formula	space group	case	method	remark	result
cubic ordered GaSb<sub>0.75</sub>P<sub>0.25</sub>	P-43m	-	LDA	-	N(E) within ~0.4 eV of E<sub>F</sub> 0.048 states/eV per atom
monoclinic RuRhO<sub>4</sub>	P2<sub>1</sub>/c	-	rSCAN	-	N(E) within ~0.4 eV of E<sub>F</sub> 0.478 states/eV per atom
tetragonal LiBeAs	P4/nmm	-	HSE06@PBE	-	calculated minimum vertical band gap 1.947 eV
hexagonal LaAu<sub>2</sub> (10-11)	P6/mmm	8.1-Å-thick slab	r²SCAN	-	average nearest-neighbor distance 2.870 Å; film thickness (nucleus to nucleus) 5.971 Å; separation of the closest pair of atoms 2.741 Å
orthorhombic Cd<sub>2</sub>HgSSe<sub>2</sub>	Imm2	-	PET-OMAD-S (machine-learned potential)	-	G<sub>VRH</sub> 14.63 GPa; E<sub>Hill</sub> 40.23 GPa; Poisson's ratio (Voigt–Reuss–Hill average) 0.375; longitudinal acoustic velocity (polycrystalline average) 3.414 km s⁻¹; transverse wave speed c<sub>T</sub> in a polycrystalline solid 1.528 km s⁻¹; θ<sub>D</sub> from the mean sound velocity 170.7 K
cubic VCoSb	F-43m	tungsten substituting for vanadium (W<sub>V</sub>), substituted fraction x = 1/8	MACE-MPA-0 (machine-learned potential)	-	substitution energy E<sub>sub</sub> 1.46 eV
γ-lithium aluminate	-	cadmium substituting for lithium (Cd<sub>Li</sub>), 12.5% Cd-doped	GGA-PBEsol	doubtful	total magnetization of the cell 0.244 μ_B; maximum local spin moment 0.051 μ_B
orthorhombic Mn<sub>3</sub>Co<sub>3</sub>Sn<sub>2</sub>	Amm2	-	GGA-PBE	-	N(E) within ~0.4 eV of E<sub>F</sub> 1.097 states/eV per atom; spin polarisation of the electronic states near the Fermi level -30.62 %; maximum local spin moment 2.485 μ_B
Hg3Zn2CdS3Se3	P31m	-	r²SCAN	-	formation energy per atom -0.54 eV/atom
orthorhombic ZrPtSi<sub>2</sub> (010)	Pmc2<sub>1</sub>	20.8-Å-thick slab	GGA-PBEsol	-	average nearest-neighbor distance 2.543 Å; film thickness (nucleus to nucleus) 19.79 Å; separation of the closest pair of atoms 2.455 Å
monoclinic MgSn<sub>5</sub>O<sub>6</sub>	Pm	two-dimensional structure, 2 ML	HSE06@PBE	doubtful	CBM depth below vacuum 2.74 eV
layered perovskite Sr<sub>2</sub>VO<sub>4</sub> (001)	-	6.4-Å-thick slab	SevenNet-0 (machine-learned potential)	-	surface energy per unit area 0.60 J m-2